First-principles data

r²SCAN+rVV10 predicts that the reaction Se-Se + H2O → Se-OH + H-Se of one molecule with one Se-Se bond in a-As₂Se₃ (at one 2.36 Å bond picked as typical, with the attacked Se bonded to 1 Se and 1 As, and the leaving Se to 1 Se and 1 As at an angle of 108° to the bond) (remark: not checked against measurements; a learned potential made the glass) has an insertion energy of the intact molecule from the gas phase to a site beside the bond in the empty glass of -0.40 eV.

rev-vdW-DF2 on r²SCAN+rVV10 geometries predicts that the reaction P-O + HBr → P-Br + H-O of one molecule with one P-O bond in BPSG dielectric containing three boron and two phosphorus atoms per 14 silicon atoms (represented by Si₂₈B₆P₄O₇₅) (at one 1.58 Å bond picked for a low transition state and for a low product, with the attacked P bonded to 4 O, and the leaving O to 1 P and 1 Si at an angle of 137° to the bond) (remark: not checked against measurements; the glass is a bond-switching model) has an insertion energy of the intact molecule from the gas phase to a site beside the bond in the empty glass of -0.44 eV.

r²SCAN+rVV10 gives the reaction Zn-O + H2O → Zn-OH + H-O of one molecule with one Zn-O bond in amorphous ZnSnO3 (at one 2.01 Å bond picked for a low transition state, with the attacked Zn bonded to 4 O, and the leaving O to 2 Sn and 1 Zn at angles of 98° and 132° to the bond) (remark: not checked against measurements; a learned potential made the glass; other bonds change too; the search is unsure in glasses with a metal; includes a lasting rearrangement of the glass) an insertion energy of the intact molecule from the gas phase to a site beside the bond in the empty glass of -0.53 eV.

r²SCAN+rVV10 predicts that the reaction Si-Si + H2S → Si-SH + H-Si of one molecule with one Si-Si bond in a-SiC:H with 42 at.% H (modeled as Si₄₀C₄₄H₆₀) (at one 2.21 Å bond picked for a low transition state, with the attacked Si bonded to 1 H, 2 C and 1 Si, and the leaving Si to 3 C and 1 Si at angles of 88°, 100° and 115° to the bond) (remark: not checked against measurements; the glass is a bond-switching model) has an insertion energy of the intact molecule from the gas phase to a site beside the bond in the empty glass of 0.04 eV.